formula & symmetry & system & functional & remark & result \\
\hline
In3AlAs4 & P-43m & Rh on Al's site, an ordered alloy & r2SCAN+rVV10 & the spin is unsure & number of unpaired electrons in the +2 charge state 0.0; number of unpaired electrons in the +1 charge state 1; local magnetic moment on the Rh atom in charge state +1, within its PAW sphere 0.39 μ_B \\
rutile SnO2 & P42/mnm & P on O's site & r2SCAN & - & number of unpaired electrons in the +7 charge state 0.0 \\
cristobalite-like GeSe$_2$ & No. 122 & $\mathrm{Cr_{Ge}}$ & r2SCAN+rVV10 & - & number of unpaired electrons in the -3 charge state 3 \\
cubic ordered Ga$_{0.875}$Al$_{0.125}$As & No. 216 & $\mathrm{Na_{Al}}$, atomically ordered alloy & r2SCAN & the spin is unsure & number of unpaired electrons in the 0 charge state 2; number of unpaired electrons in the -1 charge state 1; number of unpaired electrons in the -2 charge state 0.0; local magnetic moment on the Na atom in charge state 0, within its PAW sphere 0.02 μ_B; local magnetic moment on the Na atom in charge state -1, within its PAW sphere 0.01 μ_B \\
alpha-GeSe & No. 62 & $\mathrm{Cr_{i}}$ & r2SCAN+rVV10 & a lower state may be missing & number of unpaired electrons in the +3 charge state 3; number of unpaired electrons in the -1 charge state 3; local magnetic moment on the Cr atom in charge state +3, within its PAW sphere 2.88 μ_B \\
cubic ordered ZnSe$_{0.25}$S$_{0.75}$ & No. 215 & $\mathrm{B_{i}}$, atomically ordered alloy & r2SCAN & the spin is unsure; a lower state may be missing & number of unpaired electrons in the +3 charge state 0.0; number of unpaired electrons in the +1 charge state 0.0; number of unpaired electrons in the 0 charge state 1; number of unpaired electrons in the -1 charge state 0.0; local magnetic moment on the B atom in charge state 0, within its PAW sphere 0.20 μ_B \\
monoclinic ordered Ga$_{0.125}$Al$_{0.875}$N & No. 8 & $\mathrm{Br_{N}}$, ordered alloy, site 4b, coordination 3 Al + 1 Ga, mean host bond length 1.90 Å & r2SCAN & - & number of unpaired electrons in the +1 charge state 1; local magnetic moment on the Br atom in charge state +1, within its PAW sphere 0.00 μ_B \\
cubic ordered Ga$_{0.75}$Al$_{0.25}$P & No. 215 & $\mathrm{Co_{i}}$, atomically ordered alloy & r2SCAN & a lower state may be missing & number of unpaired electrons in the +1 charge state 2; number of unpaired electrons in the 0 charge state 1; number of unpaired electrons in the -1 charge state 0.0; local magnetic moment on the Co atom in charge state +1, within its PAW sphere 1.79 μ_B; local magnetic moment on the Co atom in charge state 0, within its PAW sphere 1.12 μ_B \\